compound	symmetry	case	experiment	functional	result
HfCoNiSi2	Cccm	-	-	PBE	density of states within about 0.4 eV of the Fermi level 0.585 states/eV per atom
CoO	R-3m	-	CoO (Fm-3m): ordered moment = 3.8 μB (for Co, bulk)	PBE	density of states within about 0.4 eV of the Fermi level 0.861 states/eV per atom; largest spin moment on one atom 2.340 μB
Zr5AsPTe4	#160	(0001) biaxial strain, ε = +2%	-	optB88-vdW	density of states within about 0.4 eV of the Fermi level 0.376 states/eV per atom
ZrNbRu2Si2	#6	ε_[100] = +2%, uniaxial	-	PBEsol	density of states within about 0.4 eV of the Fermi level 0.674 states/eV per atom